{"compound": "Ba-doped rutile TiO2 with 1 Ba replacing Ti and 1 O vacancy per 8 formula units", "system": "lowest arrangement found, stress-free, space group Cm, the ideal rutile cell's axes a ≤ b", "method": "LDA", "remark": "not checked against measurements; the rutile cell is partly reconstructed; undoped rutile TiO2 comes out much too soft; includes local shifts around the defects", "avg. Ti polar shift ∥ a [Å]": 0.009, "avg. Ti polar shift ∥ b [Å]": 0.009, "mean polar off-centring of titanium along the c axis [Å]": 0.014, "ionic dipole moment per unit volume from formal charges [μC/cm²]": 6.4}